DFT results

SiHI2/Si-terminated TaSi2(10-12) with an Br precoverage of 7.9 nm⁻², in-plane cell area 1.53 nm²
functional: rev-vdW-DF2
remark: this method missed its lab check on clean surfaces; the surface itself rearranges; an adsorbed state may be short-lived; the layer has a lower arrangement that the search missed; may include a further rebuilding of the surface
change in adsorption energy relative to the clean surface (positive = weaker binding): 1.55 eV

CH3CH2OH adsorbed on Ru(0001) precovered with 1.9 (MeCp) per nm², 1.59 nm² cell
functional: rev-vdW-DF2
remark: this method missed its lab check on clean surfaces; the clean surface's cell may differ in width
change in adsorption energy relative to the clean surface (positive = weaker binding): 0.09 eV

Rh(EtCp)(cod) adsorbed on Rh(211) precovered with 11.2 H per nm², 1.78 nm² cell, cod: 1,5-cyclooctadiene
functional: r2SCAN+rVV10//rev-vdW-DF2
remark: the same calculation in rev-vdW-DF2 missed its lab check on clean surfaces; an adsorbate's ring lies on the surface, and has nearly left its metal; an adsorbed state may be short-lived; the slab's lower magnetic state isn't used
change in adsorption energy relative to the clean surface (positive = weaker binding): 0.88 eV

CH3CH2I adsorbed on the (110) face of molybdenum with an existing adlayer of 2.3 EtCp/nm², in-plane cell area 1.75 nm²
functional: r2SCAN+rVV10//rev-vdW-DF2
remark: the same calculation in rev-vdW-DF2 missed its lab check on clean surfaces; the clean surface's cell may differ in width
change in adsorption energy relative to the clean surface (positive = weaker binding): 0.65 eV

Al(CH3CH(CH2)CH3)3 adsorbed on Al/Ni-terminated NiAl(110) precovered with 3.0 (EtCp) per nm², in-plane cell area 1.64 nm²
functional: optB88-vdW//rev-vdW-DF2
remark: the same calculation in rev-vdW-DF2 missed its lab check on clean surfaces; an adsorbed state may be short-lived; it binds differently on the clean surface
change in adsorption energy relative to the clean surface (positive = weaker binding): 0.18 eV

H2O on CO-precovered Ir(111) (7.8 CO/nm²), in-plane cell area 1.03 nm²
functional: r2SCAN+rVV10//rev-vdW-DF2
remark: the same calculation in rev-vdW-DF2 missed its lab check on clean surfaces; it binds differently on the clean surface
change in adsorption energy relative to the clean surface (positive = weaker binding): 0.18 eV

Si3H8 adsorbed on Co/Si-terminated CoSi(100) precovered with 13.7 Si per nm², 1.17 nm² cell
functional: optB88-vdW//rev-vdW-DF2
remark: the same calculation in rev-vdW-DF2 missed its lab check on clean surfaces; an adsorbate has partly split; an adsorbed state may be short-lived; it may split as it lands; it binds differently on the clean surface
change in adsorption energy relative to the clean surface (positive = weaker binding): 2.47 eV

SiCl4_ad on the NiSi(111) facet terminated by both Ni and Si in the presence of 7.8 preadsorbed nickel atoms per nm², in-plane cell area 1.16 nm²
functional: optB88-vdW//rev-vdW-DF2
remark: the same calculation in rev-vdW-DF2 missed its lab check on clean surfaces; it binds differently on the clean surface
change in adsorption energy relative to the clean surface (positive = weaker binding): -0.41 eV

TiCpCl3 adsorbed on Al-terminated Al3Ti(110) precovered with 7.1 CH3 per nm², in-plane cell area 1.4 nm²
functional: r2SCAN+rVV10//rev-vdW-DF2
remark: the same calculation in rev-vdW-DF2 missed its lab check on clean surfaces; an adsorbed state may be short-lived; may include the slab's own magnetism; the layer has a lower arrangement that the search missed; the layer is metastable; it binds differently on the clean surface
change in adsorption energy relative to the clean surface (positive = weaker binding): 0.62 eV

MoO2Cl2/Si-terminated Mo3Si(110) with an Cl precoverage of 7.4 nm⁻², in-plane cell area 1.35 nm²
functional: r2SCAN+rVV10//rev-vdW-DF2
remark: the same calculation in rev-vdW-DF2 missed its lab check on clean surfaces; the layer rearranges into a higher form than its reference, and a lower one may exist; it may split as it lands
change in adsorption energy relative to the clean surface (positive = weaker binding): 1.91 eV

Mo((CH3)3CN)2(N(CH3)2)2 adsorbed on Si-terminated tetragonal MoSi2(112) precovered with 4.8 CH3 per nm², 1.65 nm² cell
functional: rev-vdW-DF2
remark: this method missed its lab check on clean surfaces; it binds differently on the clean surface
change in adsorption energy relative to the clean surface (positive = weaker binding): 2.50 eV

PtCl2(CO)2 adsorbed on Si-terminated PtSi(011) (axes b < a < c) precovered with 3.8 N(CH3)2 per nm², in-plane cell area 1.58 nm²
functional: r2SCAN+rVV10//rev-vdW-DF2
remark: the same calculation in rev-vdW-DF2 missed its lab check on clean surfaces; an adsorbed state may be short-lived; it may split as it lands; a pose with a barely broken bond is lower; it binds differently on the clean surface
change in adsorption energy relative to the clean surface (positive = weaker binding): 0.74 eV

Ti(N(CH3)2)4 adsorbed on Si-terminated C54-TiSi2(111) precovered with 5.5 I per nm², in-plane cell area 1.82 nm²
functional: RPBE//rev-vdW-DF2
remark: the same calculation in rev-vdW-DF2 missed its lab check on clean surfaces; the clean surface was searched harder than the layer; it binds differently on the clean surface
change in adsorption energy relative to the clean surface (positive = weaker binding): 0.51 eV

SiHCl3 on Cl-precovered (5.7 nm⁻²) Ni-terminated δ-Ni2Si(100), b<a<c, in-plane cell area 1.05 nm²
functional: optB88-vdW//rev-vdW-DF2
remark: the same calculation in rev-vdW-DF2 missed its lab check on clean surfaces; an adsorbed state may be short-lived; it may split as it lands
change in adsorption energy relative to the clean surface (positive = weaker binding): 0.58 eV